Calculated properties

Solute Na atoms in Pd₂Si (space group P6̄2m, No. 189) (chemical potentials bounded by the elemental phases or spontaneous vacancy formation, competing compounds not considered) was studied in PBEsol on r2SCAN geometries (remark: the same calculation in r2SCAN missed its lab check), where its equilibrium activation energy for diffusion by the Pd vacancy mechanism, relative to its most stable site (Pd-rich limit) equals 3.95 eV and its Q (V_Pd mechanism, equilibrium, Si-rich, from the most stable site) equals 1.81 eV.